{"compound": "alpha-quartz silica", "system": "defect pair of a carbon-for-silicon substitution and a zirconium-for-silicon substitution (CSi–ZrSi)", "method": "HSE06 hybrid DFT", "remark": "C_Si–Zr_Si(-2) has rearranged away from the named sites; the host may rearrange around C_Si–Zr_Si(-2); some electrons of C_Si(-2) may be the host's own; the host may rearrange around C_Si(-2)", "association energy (energy cost of separating the pair) for Fermi energy at the conduction band edge [eV]": 2.42}
{"compound": "monoclinic hafnium oxide", "system": "defect pair of a nitrogen-for-oxygen substitution and a strontium-for-hafnium substitution (NO–SrHf)", "method": "HSE06 hybrid DFT", "association energy (energy cost of separating the pair) for Fermi energy at mid-gap [eV]": -0.82, "association energy (energy cost of separating the pair) for Fermi energy at the conduction band edge [eV]": -0.82}
{"compound": "monoclinic zirconia", "system": "defect pair of a chlorine-for-oxygen substitution and an yttrium-for-zirconium substitution (ClO–YZr)", "method": "HSE06 hybrid DFT", "remark": "the host may rearrange around Cl_O(+3); the host may rearrange around Y_Zr(+1)", "association energy (energy cost of separating the pair) for Fermi level at the host's own trapped hole's level [eV]": 0.75}
{"compound": "alpha-alumina", "system": "defect pair of a carbon-for-aluminum substitution and a fluorine-for-oxygen substitution (CAl–FO)", "method": "r2SCAN meta-GGA", "remark": "C_Al–F_O can rearrange into a lower defect", "association energy (energy cost of separating the pair) for C_Al^2+ + F_O^1+ → (C_Al-F_O)^3+ [eV]": 0.19, "association energy (energy cost of separating the pair) for C_Al^1+ + F_O^1+ → (C_Al-F_O)^2+ [eV]": 0.56, "association energy (energy cost of separating the pair) for C_Al^0 + F_O^1+ → (C_Al-F_O)^1+ [eV]": 0.91, "association energy (energy cost of separating the pair) for C_Al^1- + F_O^1+ → (C_Al-F_O)^0 [eV]": 1.24}
{"compound": "3C-SiC", "space_group": "F-43m", "system": "N on C's site next to P on Si's site", "method": "HSE06 hybrid DFT", "association energy (energy cost of separating the pair) for N_C^1+ + P_Si^1+ → (N_C-P_Si)^2+ [eV]": -1.10, "association energy (energy cost of separating the pair) for N_C^1+ + P_Si^1+ + 2 e⁻ → (N_C-P_Si)^0 [eV]": -0.59}
{"compound": "ordered Hf0.5Zr0.5O2", "space_group": "Pc, #7", "system": "defect pair of a gallium-for-hafnium substitution and a titanium-for-hafnium substitution (GaHf–TiHf), an ordered alloy", "method": "HSE06 hybrid DFT", "association energy (energy cost of separating the pair) for Fermi energy at mid-gap [eV]": 0.19, "association energy (energy cost of separating the pair) for neutral pair from neutral constituents [eV]": 0.29}
{"compound": "beta-gallium oxide", "space_group": "C2/m, #12", "system": "defect pair of an aluminum-for-gallium substitution and a carbon-for-oxygen substitution (AlGa–CO)", "method": "HSE06 hybrid DFT", "association energy (energy cost of separating the pair) for Fermi energy at the conduction band edge [eV]": -0.54, "association energy (energy cost of separating the pair) for neutral pair from neutral constituents [eV]": -0.51}